DFT results

Crystal, System, Method, Remark, Shortest bond length Mo-Mo [Å], Longest bond length Mo-Mo [Å], Bond length Mo-Hf (to the adsorbate) [Å], Bond length Mo-I (to the adsorbate) [Å]
clean Mo(110), "surface Mo atom (bonded to 10 Mo, and to Hf and I of the adsorbate; level with the adsorbate-free surface's top heavy atom; one of 4 alike) beside intact adsorbed HfI4, coverage 0.89 per nm²", r²SCAN+rVV10, "partly dissociated, with a bond stretched by over 18%", 2.67, 3.20, 2.73, 2.88